DFT results

When P substituting for Pb (3-fold site) in Pb3O4 (P42/mbc) (1 in 12) is calculated with r2SCAN meta-GGA, the substitution energy is -0.48 eV.
We ran MACE-MPA-0 (machine-learned potential) on Li substituting for Au (next to 12 Pd) in Pd8Au3 (C2/m) (1 in 9) and found that its substitution energy is -0.77 eV.
We ran WC on ZnHg3MgTe5 (R3m) (remark: doubtful: the gap is so narrow that the bands may be crossed or inverted) and found that its theoretical band gap is 0.02 eV.
We ran PET-OMat-S (machine-learned potential) on the Sb_{S} defect in CoNa2S2 (Ibam) (1 out of 12) and found that its substitution energy is 1.84 eV.
We ran HSEsol on a (110)-cut slab of Zr4N (film thickness ~11 Å) and found that its theoretical band gap is 0.00 eV.
When the neutral V_{Ta} defect (next to 12 Cr, 3 Ga and 1 Ta) in GaCr8Ta3 (P3m1) (36 atoms/cell) is calculated with r²SCAN-L, the density of states within about 0.4 eV of the Fermi level is 0.952 states/eV per atom.
When Cu2Ag3Co(1 0 0) (C2/m) (film thickness 12.3 Å) is calculated with MACE-MPA-0 (machine-learned potential), the surface energy is 0.98 J/m2.
When AgTi3(1 0 0) (P4/nmm) (film thickness 7.2 Å) is calculated with HSE03 (remark: doubtful: the cells may differ in a second way, such as a distortion that only some of them made, so their differences needn't come from the stated change), the density of states within about 0.2 eV of the Fermi level is 0.687 states/eV per atom.
When Ni3CoFe(1 0 0) (I4mm) (film thickness 7.4 Å) is calculated with HSE06 hybrid DFT (remark: doubtful: the cells may be in different spin or electronic states, so their differences needn't come from the stated change), the net moment is 1.52 μB/atom.
When the neutral C_{i} defect in ZrHfCTe (P6_3mc) (32 atoms/cell) is calculated with HISS, the density of states within about 0.4 eV of the Fermi level is 0.229 states/eV per atom.
We ran N12 on Cd2MgSe3(0 1 0) (Imm2) (film thickness 19.2 Å) and found that its electron affinity is 4.24 eV.
When W2Ru3Ir3 (Pm) is calculated with HSE06 hybrid DFT, the density of states within about 0.4 eV of the Fermi level is 0.321 states/eV per atom.